When the gas-phase electron-impact dissociative ionization LaCl₂Br + e⁻ → Br⁺ + LaCl₂ + 2e⁻ is calculated with ωB97M-V//ωB97X-D3(BJ) (remark: not checked against measurements), the 0 K thermochemical limit for the reaction is 16.39 eV.
When the reaction Cu(dmap)* → Cu* + dmap* on Cu(111) (dmap: 1-dimethylamino-2-propoxide) is calculated with rev-vdW-DF2 (remark: this method missed its lab check), the forward activation barrier from the adsorbed reactant is 0.60 eV.
We ran HISS on fluorine substituting for oxygen in amorphous InGaZnO₄ generated with a cooling rate of 270 K/ps (at an O site originally bonded to Ga at 1.90 Å, Ga at 2.04 Å, In at 2.12 Å, In at 2.30 Å) (remark: a learned potential made the glass; not checked against measurements; one site in one model) and found that its charge-state transition level (+/-) under the CBM is -0.70 eV.
We ran DD-PBE0 on an O vacancy binding two H atoms in amorphous In-Ga-Zn-O (In:Ga:Zn = 3:2:1) (8 sampled sites that can trap electrons, Fermi level at the conduction band minimum) (remark: a learned potential made the glass; not checked against measurements) and found that its fraction of sites where charge state +2 has the lowest formation energy is 100 %.
We ran CCSD(T)//ωB97X-D3(BJ) on the reaction RuO₂Br(g) → RuOBr(g) + O(g) (remark: not checked against measurements; some of this molecule's thresholds have a large triples correction; a ground state's spin is unsure) and found that its energy required to break the bond at T = 0 K is 5.25 eV.
When Mo at the symmetric tilt GB in hcp Ru with boundary plane (10-13) and tilt axis [1-210] (substituting for Ru, 1.5 solute atoms per nm²) is calculated with LAK + Landauer transport (remark: the same calculation in r2SCAN missed its lab check on pure metals' clean boundaries; may not be converged), the ΔRA relative to the clean boundary is 0.033 fΩ m², the RA is 0.351 fΩ m², the mean electron reflection probability is 38.4 % and the Landauer conductance per unit area is 1.093 ×10¹⁵ S/m².
When Al(N(CH₃)₂)/CoAl(110) (Al/Co-terminated) is calculated with RPBE//rev-vdW-DF2 (remark: the same calculation in rev-vdW-DF2 missed its lab check), the formation energy w.r.t. Al(s) + CH₄(g) + NH₃(g) + H₂(g) is 0.81 eV.
We ran CCSD(T)//ωB97X-D3(BJ) on the electron-impact fragmentation of SnCl₄ gas into the cation SnCl₃⁺ and the atomic anion Cl⁻ (remark: not checked against measurements) and found that its 0 K thermochemical limit for the reaction is 8.71 eV.
We ran rev-vdW-DF2 on Rh(cyclo[CCHCHCHCH])(C2H4)2 adsorbed on Al/Rh-terminated RhAl(110) (remark: this method missed its lab check) and found that its formation energy referenced to solid Rh and gas-phase CH₄ and H₂ is 9.07 eV.
When the reaction O-H* + SiMe3(NMe2) → O-SiMe3* + HNMe2 (first ligand exchange) on MgO(111) hydroxylated to 13.1 bridging OH per nm² (0.91 nm² cell) is calculated with HSE06-D3(BJ)//r2SCAN+rVV10 (remark: not checked against measurements; other bonds change too), the E_rxn (separated products vs. separated reactants) is -1.03 eV, the reaction energy excluding product desorption (separated reactants to adsorbed products) is -1.60 eV and the E_des of the gaseous product is 0.57 eV.
We ran HSE06 on an O vacancy near the interface of SiO2 on Si(001) (model 2) (0.2 Å into the amorphous SiO2 from interface 1, at a site bonded to 2 Si) (remark: one site in one model; not converged with the cell's size; this method missed its lab check) and found that its Hubbard U of the defect level, U_eff, with q = +1 as the middle charge state is -1.79 eV.
We ran ωB97X-D3(BJ) on gaseous [(LiCl)2]⁻ (doublet, rearranged, anion of: lithium chloride dimer) (remark: the ion is at best metastable) and found that its E_ZPE is 0.100 eV.
We ran harmonic transition-state theory on rev-vdW-DF2 on the reaction RhF* + H* → Rh* + HF* on Si-terminated MnP-type RhSi(011) (axes b < a < c) (remark: this method missed its lab check on barriers; a bond is so stretched that an adsorbate may be little more than its pieces; the saddle is only one stage's, and another may be higher; the barrier may be far too high, as the path may not begin at the reactant's lowest pose; the path may not begin at the reactant's pose; DFT didn't follow the whole path) and found that its base-10 logarithm of the per-site forward rate constant in s⁻¹ at 200 °C and unit coverages is 3.2, its base-10 logarithm of the per-site forward rate constant in s⁻¹ at 300 °C and unit coverages is 4.9 and its base-10 logarithm of the per-site forward rate constant in s⁻¹ at 400 °C and unit coverages is 6.1.
We ran r2SCAN-D4//ωB97X-D3(BJ) on the reactant complex of the gas-phase ligand exchange Cu(Me-amd) + SiH3N(CH3)2 → Cu(N(CH3)2) + SiH3N(C(CH3)(NCH3))(CH3) (singlet; Me-amd: N,N'-dimethylacetamidinate) (remark: not checked against measurements) and found that its 298 K enthalpy referenced to the isolated reactants is -139.5 kJ mol⁻¹.
When the gas-phase dissociation CF3CHFCHF2 → CHF2CFCF3 + H (parent molecule: 1,1,1,2,3,3-hexafluoropropane) is calculated with ωB97M-V//ωB97X-D3(BJ) (remark: not checked against measurements), the energy required to break the bond at T = 0 K is 4.29 eV.
When the H-Ti pair (Hᵢ–Ti(Hf)) in baddeleyite-type HfO₂ (charge +1, C1 symmetry, local vibrational mode: the highest of 2, mainly a stretch of O-H) is calculated with r2SCAN, the anharmonic fundamental wavenumber without mode coupling is 3405 1/cm, the ν_anh(0→2) is 6628 1/cm, the ν_anh(0→1) with D replacing H is 2510 1/cm, the frequency ratio r = ω_H/ω_D including anharmonicity is 1.356 and the relative frequency shift due to anharmonicity Δν_anh/ν_harm is -4.9 %.
We ran RPBE//r2SCAN+rVV10 on the etch step *Al + *OH + HF(g) + HF(g) → *Al-F + HF(g) + H2O(g) (HF turning OH into H2O, with a second HF as the proton's relay) on AlN(0001), with OH on three in four of the top Al atoms and H2O on the rest (1.00 nm² cell) (remark: not checked against measurements; the polar slab has an unscreened field; the surface is metastable, as it has a lower form) and found that its overall reaction energy at the best site identified (reactants and products both separated) is -0.63 eV.
When the reaction Si-N + H2O → Si-OH + H-N of one molecule with one Si-N bond in amorphous Hf2Si2O5N2 (at one 1.78 Å bond picked for a low transition state and for a low product, with the attacked Si bonded to 3 O and 1 N, and the leaving N to 3 Si at angles of 116° and 120° to the bond) is calculated with r2SCAN+rVV10 (remark: not checked against measurements; a learned potential made the glass; the search is unsure in glasses with a metal), the E(pre-reaction complex) − E(empty glass) − E(free molecule) is -0.45 eV.
When the process Cu(OAc)₂(g) + e⁻ → Cu(OAc)(g) + OAc⁺(g, rearranged) + 2e⁻ is calculated with ωB97M-V//ωB97X-D3(BJ) (remark: not checked against measurements), the 0 K thermochemical limit for the reaction is 11.22 eV.
We ran DD-r2SCAN on interstitial Fe in alpha-quartz SiO2 in P3221 (in its lowest form at each charge) (remark: the supercell may bias an open shell's anisotropy; not checked against measurements) and found that its change in formation energy per unit tensile biaxial strain in the (001) plane for charge state +1 with the Fermi level at the valence band maximum is -63 meV/%, its rate of change of the formation energy with uniaxial-stress tensile strain along [100], q = +1, Fermi energy at the valence band edge, lowest value over orientations is -46 meV/% and its upper limit over orientations of the formation energy vs. tensile strain slope, uniaxial stress along [100], charge +1, Fermi energy at the valence band edge is -16 meV/%.
We ran rev-vdW-DF2//r2SCAN+rVV10 on the reaction H* + H* → H2(g) (recombinative desorption) at neighbouring atoms of two dimers in one row (Si-H and Si-H) on otherwise clean Si(001)-2×1 with one Ge atom substituted at the nearest equivalent top-layer site that is not bonded to the site (2.36 nm² cell) (remark: not checked against measurements; a bare dimer is flat rather than buckled in some state; includes a rearrangement after desorption) and found that its E_des of the gaseous product is -0.46 eV.
When H₃PO₄ attack on a Ge(OH)₃-OSiH₃ cluster representing oxidized SiGe with Ge–O bond rupture in aqueous medium (3 further explicit waters, etchant at 1 mol/L, associative path) is calculated with ωB97M-V/SMD//B3LYP-D4 (remark: this method missed its lab check), the Gibbs free energy of the reactant complex relative to the separated reactants at 25 °C is 17.7 kJ mol⁻¹, the ΔG of TS1 for Ge-O bond formation at 25 °C with respect to the separate reactants is 29.4 kJ mol⁻¹, the ΔG for forming the first intermediate, an adduct, from the separate reactants at 25 °C is 17.3 kJ mol⁻¹, the free energy of the hydrogen-transfer transition state TS2 with respect to the isolated reactants at 25 °C is 38.9 kJ mol⁻¹, the relative free energy at 25 °C of the adduct formed as the second intermediate, with the sum of the isolated reactants set to zero is 36.1 kJ mol⁻¹ and the Gibbs free energy of the product complex relative to the separated reactants at 25 °C is 22.8 kJ mol⁻¹.
When the gas-phase abstraction pathway from TiF₄ + SiH₃ to TiF₃ + SiH₃F is calculated with ωB97M-V//ωB97X-D3(BJ) (remark: this method missed its lab check on activation energies), the activation enthalpy at 298 K relative to the separated reactants on the doublet surface is 23.4 kJ mol⁻¹.
When SiHCl₃ on Ru/Si-terminated RuSi(110) (CsCl prototype) is calculated with r2SCAN+rVV10//rev-vdW-DF2 (remark: the same calculation in rev-vdW-DF2 missed its lab check; some starts fell apart, so it may be short-lived), the surface binding energy of the adsorbate, E_b (negative if bound) is -0.52 eV and the formation energy relative to HCl(g), SiH₄(g) and H₂(g) is -3.06 eV.